Computed values

According to DFT (r2SCAN), O vacancy near the amorphous HfO2/amorphous InGaZn4O7 interface (1.8 Å into the amorphous HfO2 from interface 1, total charge +1, reaction: H in the O vacancy → the vacancy + H on a nearby anion) (remark: one path at one site in one model; may include a change elsewhere in the stack; only H's modes are counted; not checked against measurements) has a zero-point energy of the transition state minus that of the reactant state, with hydrogen of -0.086 eV, a zero-point energy correction to the forward activation energy, with deuterium of -0.061 eV, a zero-point shift of the backward barrier, protium of -0.201 eV, a change in reverse barrier height due to zero-point energy, D case of -0.142 eV, a zero-point vibrational energy (ZPVE) correction to the energy of reaction, with H of 0.114 eV and a ZPE correction to the reaction energy (D) of 0.081 eV.

At the DFT (r2SCAN) level, an Si2N• center near the Si3N4/Si(001) interface (4.4 Å into the amorphous Si3N4 from interface 1, total charge 0, reaction: N• + H2 → N-H + H) (remark: one path at one site in one model; the products have a lower arrangement; only H's modes are counted; not checked against measurements) shows a zero-point energy of the transition state minus that of the reactant state, with hydrogen of -0.133 eV, a zero-point energy correction to the forward activation energy, with deuterium of -0.094 eV, a zero-point shift of the backward barrier, protium of -0.075 eV, a change in reverse barrier height due to zero-point energy, D case of -0.053 eV, a zero-point vibrational energy (ZPVE) correction to the energy of reaction, with H of -0.058 eV and a ZPE correction to the reaction energy (D) of -0.041 eV.